Simulation summary

DFT (r2SCAN) gives Al 2p in σ-Ta2Al (reference: aluminium, in space group 225) an EB referred to the Fermi level of 71.63 eV, a core-level binding energy shift of -1.07 eV, an initial-state BE shift of -1.45 eV and a final-state part of the XPS binding energy shift of 0.38 eV.
DFT (r2SCAN) gives Te 3d in AsTe [Fm-3m] (reference: NiTe2, in space group 164) an EB referred to the Fermi level of 573.07 eV, a core-level binding energy shift of 0.45 eV, an initial-state BE shift of 0.39 eV and a final-state part of the XPS binding energy shift of 0.06 eV.
DFT (r2SCAN) gives Pt 4f in Fe3C-type Pt3Si (reference: platinum, in space group 225) an EB referred to the Fermi level of 71.77 eV, a core-level binding energy shift of 0.70 eV, an initial-state BE shift of 0.10 eV and a final-state part of the XPS binding energy shift of 0.60 eV.
DFT (r2SCAN) gives Ru 3d in Y6Ru5Rh [Cmmm] (reference: ruthenium, in space group 194) an EB referred to the Fermi level of 278.48 eV, a core-level binding energy shift of -1.52 eV, an initial-state BE shift of -1.72 eV and a final-state part of the XPS binding energy shift of 0.20 eV.